Computed values

Crystal	Symmetry	Method	Calculated E_g [eV]
cubic Mg2FeH6	Fm-3m	GW (G0W0@PBE)	2.89